Computed values

1. AuCuSn2 (Imm2), (010) surface plane, film thickness 10.7 Å: PBE density of states within about 0.2 eV of the Fermi level 0.535 states/eV per atom
2. PtPdGeSi (Pmn21), (100) surface, 5.4 Å film: PBEsol density of states within about 0.2 eV of the Fermi level 0.487 states/eV per atom
3. VNiF (R3m), (11-20) surface plane, film thickness 6.6 Å: PBE density of states within about 0.2 eV of the Fermi level 0.977 states/eV per atom
4. LaCu2In, film with its surfaces parallel to the (110) planes, with a thickness of about 7 Å: PW91 density of states within about 0.2 eV of the Fermi level 0.640 states/eV per atom
5. gamma-CuTi-type TiAg, (100) surface plane, film thickness 4.3 Å: RPBE density of states within about 0.2 eV of the Fermi level 1.357 states/eV per atom
6. Ni (Fm-3m), (001) surface, 13.9 Å film: PBE density of states within about 0.2 eV of the Fermi level 1.644 states/eV per atom, spin polarisation near the Fermi level -80.34 %, largest spin moment on one atom 0.759 μB
7. ordered Ta0.5Nb0.5C (P-6m2), (11-20) surface plane, film thickness 7.6 Å: PBEsol density of states within about 0.2 eV of the Fermi level 0.402 states/eV per atom
8. PtTe (P63/mmc), (10-10) surface, 11.0 Å film: r2SCAN (remark: doubtful) density of states within about 0.2 eV of the Fermi level 0.479 states/eV per atom
9. ordered Ta0.5Nb0.5Ru (P4/mmm), (110) surface plane, film thickness 4.3 Å: PBEsol density of states within about 0.2 eV of the Fermi level 1.124 states/eV per atom
10. TiPtSe2Te2 (P3m1), ultrathin sheet, number of layers: 2: PBE+D3(BJ) density of states within about 0.2 eV of the Fermi level 0.390 states/eV per atom
11. Ge3C (P-6m2), (11-20) surface, 5.5 Å film: PBE (remark: doubtful) density of states within about 0.2 eV of the Fermi level 0.221 states/eV per atom
12. Ni3Sn4 (C2/m), (001) surface plane, film thickness 5.0 Å: LDA density of states within about 0.2 eV of the Fermi level 0.722 states/eV per atom
13. Nb2Cr2CN (P4mm), (110) surface plane, film thickness 6.4 Å: PBE (remark: doubtful) density of states within about 0.2 eV of the Fermi level 0.622 states/eV per atom
14. W (wolfram), film with its surfaces parallel to the (110) planes, with a thickness of about 11 Å: PBE density of states within about 0.2 eV of the Fermi level 0.689 states/eV per atom
15. fcc cobalt metal, (001) surface plane, film thickness 13.9 Å: r2SCAN density of states within about 0.2 eV of the Fermi level 0.670 states/eV per atom, spin polarisation near the Fermi level -61.85 %, largest spin moment on one atom 2.010 μB
16. LuCoMnSi2 (I-4m2): r²SCAN+rVV10 density of states within about 0.2 eV of the Fermi level 0.512 states/eV per atom, spin polarisation near the Fermi level 52.74 %, largest spin moment on one atom 2.800 μB
17. Cs (caesium) (P6_3/mmc): r²SCAN+D3(BJ) density of states within about 0.2 eV of the Fermi level 1.173 states/eV per atom, mean Fermi velocity 5.444 10⁵ m/s
18. NiAs-type SnCu: rev-vdW-DF2 density of states within about 0.2 eV of the Fermi level 0.331 states/eV per atom, mean Fermi velocity 11.12 10⁵ m/s
19. WVO4 (Cmmm), (100) surface plane, film thickness 13.2 Å: r2SCAN (remark: not the ground state) density of states within about 0.2 eV of the Fermi level 0.303 states/eV per atom, spin polarisation near the Fermi level 62.70 %, largest spin moment on one atom 1.369 μB
20. bcc elemental iron, (001) surface plane, film thickness 14.2 Å: PBE (remark: doubtful) density of states within about 0.2 eV of the Fermi level 1.111 states/eV per atom
21. rutile vanadium(IV) oxide (P4_2/mnm), (100) surface plane, film thickness 6.8 Å: LDA density of states within about 0.2 eV of the Fermi level 0.851 states/eV per atom
22. purple plague (AuAl2) (Fm-3m), (111) surface, 3.5 Å film: MS2 density of states within about 0.2 eV of the Fermi level 0.384 states/eV per atom
23. ordered Hf0.5Ti0.5N (Pmmn), (001) surface plane, film thickness 15.8 Å: r²SCAN+D3(BJ)-ATM density of states within about 0.2 eV of the Fermi level 0.363 states/eV per atom
24. KTl2Bi (Fm-3m), (110) surface, 8.6 Å film: PBE+D3 density of states within about 0.2 eV of the Fermi level 0.371 states/eV per atom
25. hcp Zn (P63/mmc): PBE+D3(BJ) density of states within about 0.2 eV of the Fermi level 0.182 states/eV per atom, mean Fermi velocity 14.54 10⁵ m/s
26. As4P3I3 (Cm), ultrathin sheet, number of layers: 2: PBE+D3(BJ) density of states within about 0.2 eV of the Fermi level 0.344 states/eV per atom
27. WC-type NbN (P-6m2), (11-20) surface, 14.8 Å film: LDA density of states within about 0.2 eV of the Fermi level 0.358 states/eV per atom
28. ordered W0.5Mo0.5 (Imma), (001) surface plane, film thickness 9.0 Å: PBE (remark: doubtful) density of states within about 0.2 eV of the Fermi level 0.874 states/eV per atom
29. HfNbCrN3 (P3m1), (11-20) surface plane, film thickness 9.5 Å: PBE (remark: doubtful) density of states within about 0.2 eV of the Fermi level 0.523 states/eV per atom
30. AgCu2Sn (Pmmn), (100) surface plane, film thickness 8.8 Å: PBEsol (remark: doubtful) density of states within about 0.2 eV of the Fermi level 0.254 states/eV per atom
31. ordered WGe0.5Si1.5 (P4mm): PBE density of states within about 0.2 eV of the Fermi level 0.134 states/eV per atom, shear modulus (Hill average) 173.6 GPa, Young's modulus (Hill average) 406.7 GPa, elastic constant C11 392.6 GPa, elastic constant C12 116.9 GPa, elastic constant C13 93.38 GPa
32. TiGeSi (C2/c): r²SCAN+rVV10 density of states within about 0.2 eV of the Fermi level 0.331 states/eV per atom